First-principles data

compound	space group	functional	ΔE_f [eV per atom]
La2Pt3ZnSn4	P-4m2	DFT-r2SCAN	-0.89